Simulation summary

## C₁₀H₁₀Br₂O₂ (space group Cc, #9)
r2SCAN+rVV10 results
mean Bader atomic volume of carbon: 9.0 Å³
mean Bader atomic volume of hydrogen: 6.5 Å³
mean Bader atomic volume of oxygen: 17.2 Å³
mean Bader atomic volume of bromine: 33.5 Å³

## TbCuSi (space group P6₃/mmc, #194)
DFT (r2SCAN) results
absorption cross section per unit volume of a small sphere in water from 400 to 700 nm: 22 μm²/μm³
absorption cross section per unit volume of a small sphere in water from 700 to 1350 nm: 4.7 μm²/μm³

## AuGaSb (space group P-1)
DFT (r2SCAN) results
ε″ (interband, 3 eV): 12
ε″ (interband, 5 eV): 4.2

## Ru2MnGe (space group P4/mmm)
DFT (r2SCAN) results
E_form: -0.30 eV per atom

## TiCrAs (space group P-62m, #189)
DFT (r2SCAN) results
mean atoms-in-molecules (AIM) charge on Ti: 1.25 e
mean atoms-in-molecules (AIM) charge on Cr: 0.41 e
mean atoms-in-molecules (AIM) charge on As: -1.66 e

## Ca₃Au₂Zn₉ (space group Immm, #71)
DFT (r2SCAN) results
bare Drude plasma energy: 4.68 eV
minimum Drude plasma frequency over polarization directions: 4.28 eV
lowest plasmon energy: 11.21 eV
−ε′/ε″ (633 nm): 0.90
solar absorptance at zero transmittance: 27 %
daylight transmittance of a 10 nm film: 27 %

## Sr₃CaRhO₆ (space group R-3c, #167)
DFT (r2SCAN) results
mean atomic spin moment of rhodium including its induced spin density: 1 Bohr magnetons

## C₁₂H₁₅N₃O (space group P-1, #2)
r2SCAN+rVV10 results
energy separation ΔE to the next valence band: 0.23 eV

## Ba₇Ca₅ (space group Cmmm, #65)
DFT (r2SCAN) results
shortest Ca–Ca distance: 3.97 Å
d_NN(Ba–Ca): 4.05 Å
shortest Ba–Ba distance: 4.28 Å

## Nd₃Ga₅O₁₂ garnet
DFT (r2SCAN) results
shear modulus μ: 83.7 GPa
tensile modulus: 216 GPa
Poisson's ratio (μ): 0.29
crystal density: 6.57 g/cc
bulk modulus: 170 GPa
universal anisotropy index A^U: 0.00
experiment: shear modulus = 83.54 GPa (garnet, 293 K, Hill average of single-crystal elastic constants, ultrasonic pulse), Poisson's ratio = 0.286 (garnet, cubic, 293 K, Hill average of single-crystal constants, ultrasonic pulse), density = 6.57 g/cm³ (garnet), bulk modulus = 166.97 GPa (garnet, cubic, 293 K, adiabatic, from single-crystal elastic constants, ultrasonic pulse)

## CaY₂MoO₆ (space group P1, #1)
r2SCAN+U results
absolute value of eQV_zz/h at the molybdenum nucleus: 5.79 MHz
highest NQR transition frequency for Mo: 1.71 MHz

## Y8Zr (space group I4/mmm)
DFT (r2SCAN) results
crystal density: 4.62 g/cc

## KTlRhF₆ (space group P312, #149)
DFT (r2SCAN) results
K 3p orbital occupancy per atom: 6.0
DOS-weighted average of E − E_VBM over occupied K 3p states: -11.81 eV
Tl 6s orbital occupancy per atom: 1.7
DOS-weighted average of E − E_VBM over occupied Tl 6s states: -2.85 eV
Tl 6p orbital occupancy per atom: 0.4
DOS-weighted average of E − E_VBM over occupied Tl 6p states: -4.30 eV

## Be₂CoCl₆ (space group C2/c, #15)
r2SCAN+U results
E_form: -1.42 eV per atom

## Tl₃Bi₂CrSe₆ (space group C2/m, #12)
r2SCAN+rVV10 results
total magnetic moment per atom: 0.25 Bohr magnetons per atom

## Mn₅Al (space group Cmmm, #65)
DFT (r2SCAN) results
shear modulus μ: 50.1 GPa
tensile modulus: 126 GPa
Poisson's ratio (μ): 0.26
crystal density: 5.68 g/cc
bulk modulus: 86.2 GPa
universal anisotropy index A^U: 4.7